Simulation summary

r²SCAN predicts that Ba2RhO3F (P4/nmm) has a √⟨u_c²⟩ of F at 298 K of 0.133 Å and a u_rms of F perpendicular to c at 298 K of 0.130 Å.
HSE06 with spin–orbit coupling predicts that electrons in BaAl2Si2O8 (P-3) has an absolute Seebeck coefficient S(T = 900 K) at doping level N = 1e+18 cm⁻³ of -544 μV/K, an absolute Seebeck coefficient S(T = 900 K) at doping level N = 1e+19 cm⁻³ of -347 μV/K and an absolute Seebeck coefficient S(T = 900 K) at doping level N = 1e+20 cm⁻³ of -163 μV/K.
r²SCAN gives ZnInGaSe3S (P1) a powder SHG coefficient of 24.7 pm/V, a largest nonlinear optical coefficient d with fundamental and second harmonic polarised in the same direction of 35.0 pm/V and a Miller δ of 0.155 pm/V.
r²SCAN predicts that ordered W0.875Mo0.125 (Im-3m) (at 600 K) has a 100 × F_cubic/F_harmonic at classical thermal displacements of 11 and a 4ph percentage of the scattering rate of heat-carrying modes of 17.